First-principles data

Co1 Te1 (P4/nmm) by r²SCAN+rVV10 → elastic constant (C11) 81.6 GPa, elastic constant (C12) 9.1 GPa, elastic constant (C13) 14.9 GPa, elastic constant (C33) 45.5 GPa, elastic constant (C44) 18.2 GPa, elastic constant (C66) 30.7 GPa
Bi3ScCr2O12 (C2/c) by DFT-r2SCAN → elastic constant (C11) 154 GPa, elastic constant (C12) 55.3 GPa, elastic constant (C13) 54.0 GPa, elastic constant (C22) 97.1 GPa, elastic constant (C23) 43.5 GPa, elastic constant (C33) 116 GPa